[GGA-PBEsol] Pd2NiPtGe4 (space group Pm), 2 + 2 superlattice: average bond length from Ni to its 6 closest atoms = 2.445 Å, average bond length from Pt to its 6 closest atoms = 2.552 Å